## Mn2CaSrO6 in Pmc2_1
r2SCAN+U results
energy offset ΔE to the next same-spin valence band: 0.00 eV

## C4H6MnO6 in P2_12_12_1
r2SCAN+U+rVV10 results
energy offset ΔE to the next same-spin valence band: 0.00 eV